compound & space group & system & theory & remark & defect formation energy [eV] \\
\hline
marcasite FeS2 & Pnnm & neutral S-on-Fe antisite, 24-atom cell, S-rich & r2SCAN+rVV10 & doubtful: it includes the strain energy of another functional's geometry & 4.30 \\
GeSi6 & Cm & neutral Si vacancy (site 1 of 12), 42-atom cell, Si-rich & PBEsol & doubtful: it relaxed to a cell whose proportions differ from the given one's by over 8% & 2.60 \\
tetragonal WSi2 & I4/mmm & neutral W vacancy, 27-atom cell, W-rich & PBEsol & - & 3.40 \\
ordered Ga₀.₅Al₁.₅O₃ & R3 & neutral Ga on the Al site (Ga_Al) (site 2 of 3), 40-atom supercell, elemental reference states & PBEsol & - & 3.06 \\
ordered Si₀.₁₂₅Ge₀.₈₇₅ & Amm2 & neutral Si on the Ge site (Si_Ge) (site 2 of 5), 32-atom simulation cell, Si-rich chemical potentials & rSCAN & doubtful: it includes the strain energy of another functional's geometry & 0.14 \\
Mg₂PtSi & P6₃/mmc & neutral Pt on the Si site (Pt_Si), 32-atom supercell, elemental reference states & LDA & - & 0.03 \\
GaAl₂PAs₂ & Imm2 & neutral vacant As site (Va_As), 30-atom supercell, elemental reference states & MACE-MPA-0 (machine-learned potential) & - & 3.24 \\
LiHf₂Rh₄In & R3̄m & neutral vacant Rh site (Va_Rh) (next to 4 Hf, 1 In, 3 Li and 6 Rh), 32-atom supercell, elemental reference states & PET-OMAD-S (machine-learned potential) & - & 2.24 \\
CuZnS₂ & P4̄m2 & neutral vacant S site (Va_S), 32-atom supercell, elemental reference states & LDA & doubtful: it includes the strain energy of another functional's geometry & 1.62 \\
GdScSi₂ & Amm2 & neutral vacant Si site (Va_Si) (site 2 of 2), 28-atom supercell, elemental reference states & PET-OMat-S (machine-learned potential) & - & 2.27 \\
Ta₂NbC₃ & P3̄m1 & neutral Nb on the Ta site (Nb_Ta), 24-atom supercell, elemental reference states & PET-OMat-S (machine-learned potential) & - & 0.23 \\
PdNiSi & P31m & neutral Pd on the Si site (Pd_Si) (next to 3 Ni and 6 Pd), 27-atom supercell, elemental reference states & PBE & - & 2.24 \\
Zr₃S₂Se₄ & P3̄m1 & neutral Se on the Zr site (Se_Zr) (next to 6 Se), 36-atom supercell, elemental reference states & PBE+D3(BJ) & - & 4.85 \\
beta-Si₃N₄ & P6₃/m & neutral interstitial H (Hᵢ), 28-atom simulation cell, Si-rich chemical potentials & PBEsol & doubtful: it includes the strain energy of another functional's geometry & 3.26 \\
GeSi3 & R3m & neutral Si vacancy (next to 3 Ge and 1 Si), 28-atom cell, Si-rich & SevenNet-0 (machine-learned potential) & - & 1.49 \\
ordered GaAs₀.₇₅P₀.₂₅ & P4̄3m & neutral vacant As site (Va_As), 32-atom supercell, elemental reference states & rSCAN & doubtful: it includes the strain energy of another functional's geometry & 3.80 \\